bare Cu(111) surface, surface Cu atom (bonded to 9 Cu, and to Sn of the adsorbate; 0.2 Å below the adsorbate-free surface's top heavy atom) beside intact adsorbed Sn(OMe)4, coverage 1.14 per nm² by r2SCAN on r2SCAN+rVV10 geometries (remark: partly dissociated, with a bond stretched by over 18%) => atoms-in-molecules (AIM) charge on Cu in the ground state -0.14 e, final-state partial charge on Cu from Bader analysis, including the charge of the core hole 0.36 e